1. O_i in amorphous InGaZnO₄ generated with a cooling rate of 270 K/ps, charge -2, as an oxide ion, with O bonded to Ga at 1.84 Å, Ga at 1.94 Å, Ga at 2.04 Å, In at 2.60 Å: r2SCAN (remark: a learned potential made the glass) harmonic frequency of the defect's highest localized mode with the host clamped 658 cm-1, Bader charge on that O atom -1.34 e